Calculated properties

At the r2SCAN level, CuInNiSr [R3m, rhombohedral] shows a ρλ along the worst axis of 30.6 ×10⁻¹⁶ Ω m².
According to r2SCAN, Ca$_2$GaNi$_2$ [C2/c, monoclinic] has a ρλ along the worst axis of 52.5 ×10⁻¹⁶ Ω m².
At the r2SCAN level, BaLa(BO3)2 [C2/c] shows a ρλ along the worst axis of 176 ×10⁻¹⁶ Ω m² and a transport spin polarization P$_t$ of -100 %.
According to r2SCAN, AlGe$_4$Pt$_3$Sr$_2$ [P$\bar{4}$m2, tetragonal] has a ρλ along the worst axis of 27.9 ×10⁻¹⁶ Ω m².
At the r2SCAN level, AgAuIn$_3$IrY$_3$ [P$\bar{6}$, hexagonal] shows a ρλ along the worst axis of 33.5 ×10⁻¹⁶ Ω m².
According to r2SCAN, CHf$_2$P [P6$_3$/mmc, hexagonal] has a ρλ along the worst axis of 61.0 ×10⁻¹⁶ Ω m².
At the r2SCAN level, ScIr3Ge7 [R-3c] shows a ρλ along the worst axis of 259 ×10⁻¹⁶ Ω m².
At the r2SCAN level, AuPt$_2$Si$_4$ [R$\bar{3}$m, rhombohedral] shows a ρλ along the worst axis of 30.5 ×10⁻¹⁶ Ω m².